DFT results

Formula	Theory	Closest atomic contact across the interface [Å]	Potential step due to the interface dipole [eV]
hexagonal YSi2(10-11)/α-SeO2(100) junction	r2SCAN+rVV10	2.18	-1.92
face-centered cubic Au(100)/orthorhombic ZnAs(001) junction, lattice match 4	r2SCAN+rVV10	2.52	0.577